Computed values

Crystal  Space group  Case  Method  Remark  Result
α-quartz SiO2  P3221  B on Si's site, charge +1, spin 1, about C2 symmetry, nucleus: O with 1 B at 1.41 Å and 1 Si at 1.66 Å, 2.2 Å from the atom with the most spin, mean of 2 alike  r2SCAN on HSE06 geometries  a lower, rearranged state exists; HSE06, which gave the structure, may spread the hole too far; in a test radical the isotropic part was over 25% off the all-electron value  ¹⁷O isotropic hyperfine coupling constant -30.5 MHz; A_dip(¹⁷O) (A∥ = A_iso + 2A_dip) -24.7 MHz
α-Al2O3  R-3c  F on O's site next to a vacancy of Al, charge 0, spin 1, about C1 symmetry, nucleus: O with 3 Al at 1.87 to 1.94 Å, with the most spin, mean of 2 alike  DD-PBE0 on HSE06 geometries  -  ¹⁷O isotropic hyperfine coupling constant -27.6 MHz; A_dip(¹⁷O) (A∥ = A_iso + 2A_dip) -63.6 MHz; nuclear quadrupole coupling constant of ¹⁷O -13.9 MHz; integrated spin magnetization in the atom's Voronoi volume 0.823 electrons
monoclinic hafnia  P21/c  Au at an interstitial site (Au_i), charge +2, spin 1/2, about Ci symmetry, nucleus: O with 3 Hf at 2.03 to 2.14 Å, 4.75 Å from the atom with the most spin, mean of 2 alike  PBEsol on HSE06 geometries  this charge is never the stable one  ¹⁷O isotropic hyperfine coupling constant -2.48 MHz; A_dip(¹⁷O) (A∥ = A_iso + 2A_dip) -1.52 MHz; nuclear quadrupole coupling constant of ¹⁷O 0.49 MHz; integrated spin magnetization in the atom's Voronoi volume 0.010 electrons
IGZO (InGaZnO4)  P2/m  S dopant on an O site (SO), Ga and Zn ordered in rows, charge +1, spin 1/2, on the O site with 2 Ga and 2 Zn at a mean 2.03 Å, about Cs symmetry, nucleus: O with 2 Ga at 1.89 Å and 1 Zn at 2.02 Å, 2.92 Å from the atom with the most spin  DD-PBE0 on HSE06 geometries  this charge is never the stable one  ¹⁷O isotropic hyperfine coupling constant -15.0 MHz; A_dip(¹⁷O) (A∥ = A_iso + 2A_dip) -6.44 MHz; nuclear quadrupole coupling constant of ¹⁷O 6.16 MHz; integrated spin magnetization in the atom's Voronoi volume 0.036 electrons
monoclinic zirconium dioxide  -  Sb dopant on a Zr site (SbZr), charge 0, spin 1/2, about C1 symmetry, nucleus: O with 3 Zr at 2.15 to 2.23 Å and 1 Sb at 2.30 Å, 2.3 Å from the atom with the most spin  r2SCAN on HSE06 geometries  this charge is never the stable one; in a test radical the isotropic part was over 25% off the all-electron value  ¹⁷O isotropic hyperfine coupling constant -95.8 MHz; A_dip(¹⁷O) (A∥ = A_iso + 2A_dip) -19.1 MHz